Simulation summary

K3VSe4 [I-43m] / DFT (LDA) (remark: without LO-TO splitting) / top optical phonon: 366 cm⁻¹
chalcopyrite InAgTe<sub>2</sub> / r2SCAN0 / calculated band gap: 1.81 eV [experiment: band gap = 1.0 eV (bulk)]
InCr<sub>2</sub>B [P6<sub>3</sub>/mmc, #194] / PET-OMat-S (machine-learned potential) (remark: without LO-TO splitting) / top optical phonon: 714 cm⁻¹
L12 Ir<sub>3</sub>Zr [Pm-3m, #221] / r2SCAN+SOC / density of states within about 0.2 eV of the Fermi level: 0.662 states/eV per atom
Mo2 S6 Se2 V1 W1 [No. 1] / rVV10 / energy of formation: -0.85 eV per atom
PtNiMo<sub>2</sub>Ti<sub>8</sub> [I4/mmm, #139], +1.5% biaxial strain in the (100) plane / BEEF-vdW / volume: 16.1 Å³ per atom
In<sub>5</sub>YMg<sub>2</sub>O<sub>2</sub> [I4/mmm, #139] / DFT (r2SCAN) / volume: 22.7 Å³ per atom
NbAl [P-6m2] / PET-OMAD-S (machine-learned potential) / elastic constant C44: 86.45 GPa / Poisson's ratio (Hill average): 0.352 / longitudinal speed of sound in a polycrystal: 5.825 km/s / transverse speed of sound in a polycrystal: 2.780 km/s / elastic Debye temperature: 363.4 K
Ga<sub>2</sub>Mg<sub>2</sub>Se<sub>5</sub> [P-3m1, #164] / PET-MAD-S 1.6+D3(BJ) (machine-learned potential) / volume: 23.1 Å³ per atom
AuRb<sub>2</sub>H<sub>5</sub> [I4mm, #107], +3.6% biaxial strain in the (001) plane / DFT (r2SCAN) (remark: without LO-TO splitting) / top optical phonon: 2069 cm⁻¹
TiCdSeO<sub>6</sub> [P312, #149] / LAK / energy of formation: -1.78 eV per atom
Pt<sub>2</sub>TiZrSi<sub>2</sub> [P-4m2, #115] / DFT (r2SCAN) (remark: without LO-TO splitting) / top optical phonon: 354 cm⁻¹
Sn<sub>2</sub>HfS<sub>4</sub>Se<sub>2</sub> [P-3m1, #164] / BEEF-vdW (remark: without LO-TO splitting) / top optical phonon: 320 cm⁻¹
Zn<sub>2</sub>SiO<sub>4</sub>-II, at 3 GPa / DFT-PBEsol (remark: without LO-TO splitting) / top optical phonon: 922 cm⁻¹
corundum-type Ga<sub>2</sub>O<sub>3</sub>, +4.5% uniaxial strain along [1-100] / LDA (VWN) / calculated smallest direct gap: 2.719 eV [experiment: unstrained Ga2O3 (α (corundum), R-3c): smallest direct gap = 5.3 eV]
Cs2Te5 [C2/m] / DFT (LDA) / volume: 38.2 Å³ per atom
SnPtScLi [F-43m, #216], +2% biaxial strain in the (001) plane / MACE-MPA-0 (machine-learned potential) / energy relative to the unstrained cell: 4.495 meV/atom / mean in-plane stress, positive in tension: 2.106 GPa
KAg2VO4 [I-42m], at 2.5 GPa / hybrid DFT (HSE06) / calculated band gap: 2.46 eV
TiZr2Al [I4/mmm] / PET-MAD-S 1.6 (machine-learned potential) / bulk modulus: 93 GPa
MgCd2Zn2S5 [Imm2] / BLYP / calculated band gap: 1.54 eV
Zn<sub>2</sub>AuAgZr<sub>2</sub> [P-6m2, #187], at 2.5 GPa / DFT-PBEsol / lowest optical phonon at the zone centre (negative if imaginary): 86.35 cm⁻¹
Bi-I, -1.5% uniaxial strain along [1-100] / DFT (LDA) / lowest optical phonon at the zone centre (negative if imaginary): 62.98 cm⁻¹
Si3C2 [Cm], +0.8% biaxial strain in the (001) plane / DFT-PBEsol / lowest optical phonon at the zone centre (negative if imaginary): 154.2 cm⁻¹
GaFe<sub>3</sub> [Immm, #71] / hybrid DFT (HSE06) / lowest optical phonon at the zone centre (negative if imaginary): 141.1 cm⁻¹
NbVZrN<sub>3</sub> [P3m1, #156] / revTPSS / density of states within about 0.2 eV of the Fermi level: 0.609 states/eV per atom
MgHg3RhNi [C2/m] / DFT-PBEsol / volume: 19.6 Å³ per atom
KBa2BiO5 [Immm] / r2SCAN+rVV10 / energy of formation: -2.11 eV per atom
SnGe9 [Cm] / DFT (LDA) / density of states within about 0.2 eV of the Fermi level: 0.036 states/eV per atom
cubic TaC, +0.8% biaxial strain in the (110) plane / PET-OMat-S (machine-learned potential) / energy relative to the unstrained cell: 2.571 meV/atom / mean in-plane stress, positive in tension: 4.500 GPa
WV<sub>3</sub> [Fm-3m, #225] / PBEsol+DMFT / calculated band gap: 0.00 eV
HfNb2TaN4 [P3m1] / DFT (LDA) / energy of formation: -1.64 eV per atom
Sr<sub>4</sub>GeS<sub>5</sub> [I4, #79], at 2 GPa / hybrid DFT (HSE06) / lowest optical phonon at the zone centre (negative if imaginary): 11.79 cm⁻¹